DFT results

When hexagonal TaAgS2 (space group P6_3/mmc) is calculated with HSE, the energy of formation is -0.81 eV/atom.

When orthorhombic ZrEr2S5 (space group Pnma) is calculated with r²SCAN, the energy of formation is -2.17 eV/atom.

We ran GGA-PBE on half-Heusler PtMnSb and found that its energy of formation is -0.33 eV/atom.

When hexagonal CrTiGe (space group P-62m) is calculated with GGA-PBE, the energy of formation is -0.39 eV/atom.

When AcPaO4 (space group I41/amd) is calculated with r²SCAN, the energy of formation is -3.90 eV/atom.

We ran r²SCAN on orthorhombic VCuNaS3 (space group Pnma) and found that its energy of formation is -1.00 eV/atom.

When LiNbO3-type LiOsO3 (space group R3c) is calculated with GGA-PBE, the energy of formation is -1.36 eV/atom.

We ran r²SCAN on monoclinic TiZr3S6 (space group C2/m) and found that its energy of formation is -1.79 eV/atom.

We ran HSEsol on K4S5 (space group Cm) and found that its energy of formation is -0.90 eV/atom.

We ran GGA-PBE on CuS2 (space group P21) and found that its energy of formation is -0.03 eV/atom.

We ran r²SCAN on Ca2Ir3Si (space group R-3m) and found that its energy of formation is -0.69 eV/atom.

We ran r²SCAN on Co2Fe2As3S5 (space group P1) and found that its energy of formation is -0.39 eV/atom.

We ran HSE on cubic Mg2LiSi (space group Fm-3m) and found that its energy of formation is -0.02 eV/atom.

We ran r²SCAN on hexagonal WLa3N5 (space group P6_3mc) and found that its energy of formation is -1.27 eV/atom.

We ran r2SCAN+rVV10 on rhombohedral CuYOSe (space group R-3m) and found that its energy of formation is -2.18 eV/atom.

We ran r²SCAN on Cs5CoCl4F4 (space group Cmmm) and found that its energy of formation is -2.35 eV/atom.